## wurtzite GaN (space group P63mc), +1% biaxial strain in the (0001) plane
DFT-PBEsol results
strain normal to the (0001) plane: -0.476 %

## Ti2W2AlC3 (space group P3m1), under biaxial strain of +1.5% in the (0001) plane
DFT-r2SCAN results
strain normal to the (0001) plane: -1.003 %

## Hf2Zr2S3Se5 (space group P3m1), under biaxial strain of +3% in the (0001) plane
PBE+D3(BJ) results
strain normal to the (0001) plane: -1.328 %

## NiO (space group R-3m), under biaxial strain of +3% in the (0001) plane
DFT-PBE results
strain normal to the (0001) plane: -3.578 %

## rhombohedral Bi2Se3 (space group R-3m), under biaxial strain of +1% in the (0001) plane
PBE+D3(BJ) results
strain normal to the (0001) plane: -1.118 %

## W2Mo5N7 (space group P-6m2), under biaxial strain of +2% in the (0001) plane
DFT-r2SCAN results
strain normal to the (0001) plane: -1.193 %

## Pd3CoSe2Te2 (space group P3m1), under biaxial strain of +1.2% in the (0001) plane
DFT-PBE results
strain normal to the (0001) plane: -1.364 %

## Sc3Al2N5 (space group R-3m), -1.5% biaxial strain in the (0001) plane
DFT-PBE results
strain normal to the (0001) plane: 0.521 %